Calculations on Li2HCl(11-20) (R-3m, rhombohedral) (15.0 Å film) with GGA-PBEsol yield a vertical distance between the film's topmost and bottommost nuclei of 14.05 angstrom and a shortest interatomic contact of 1.917 angstrom.
With r²SCAN, we obtain for the (001) surface of NaH (sodium hydride) (Fm-3m, cubic) (7.2 Å film) a vertical distance between the film's topmost and bottommost nuclei of 4.788 angstrom.
Calculations on the (001) surface of Li4NH (lithium nitride hydride) (I41/a, tetragonal) (7.4 Å film) with r²SCAN yield a vertical distance between the film's topmost and bottommost nuclei of 6.621 angstrom.
With GGA-PBEsol, we obtain for the (010) surface of BaH2 (Pnma) (10.3 Å film) a vertical distance between the film's topmost and bottommost nuclei of 8.806 angstrom and a shortest interatomic contact of 2.450 angstrom.
Calculations on Sr2PH(11-20) (P3m1, trigonal) (6.6 Å film) with GGA-PBEsol yield a vertical distance between the film's topmost and bottommost nuclei of 4.408 angstrom and a shortest interatomic contact of 2.425 angstrom.
Calculations on epsilon-titanium(II) hydride(101) (I4/mmm, tetragonal) (12.6 Å film) with GGA-PBEsol yield a vertical distance between the film's topmost and bottommost nuclei of 11.73 angstrom and a shortest interatomic contact of 1.864 angstrom.
With GGA-PBE, we obtain for γ-aluminum trihydride(010) (7.4 Å film) a vertical distance between the film's topmost and bottommost nuclei of 7.869 angstrom and a shortest interatomic contact of 1.587 angstrom.
With GGA-PBE, we obtain for Na3HF2(001) (C2/m, monoclinic) (19.0 Å film) a vertical distance between the film's topmost and bottommost nuclei of 18.09 angstrom and a shortest interatomic contact of 2.223 angstrom.
With GGA-PBE, we obtain for MoPH(11-20) (P-6m2, hexagonal) (6.1 Å film) a vertical distance between the film's topmost and bottommost nuclei of 4.743 angstrom and a shortest interatomic contact of 1.801 angstrom.
With GGA-PBEsol, we obtain for rock-salt rubidium chloride(001) (Fm-3m, cubic) (13.1 Å film) a vertical distance between the film's topmost and bottommost nuclei of 9.793 angstrom and a shortest interatomic contact of 3.237 angstrom.
Calculations on the (11-20) surface of Hg (quicksilver) (P63/mmc, hexagonal) (11.4 Å film) with GGA-PBEsol yield a vertical distance between the film's topmost and bottommost nuclei of 9.595 angstrom and a shortest interatomic contact of 3.086 angstrom.
With r²SCAN, we obtain for HCdOCl(11-20) (P63mc, hexagonal) (5.5 Å film) a vertical distance between the film's topmost and bottommost nuclei of 4.832 angstrom and a shortest interatomic contact of 0.965 angstrom.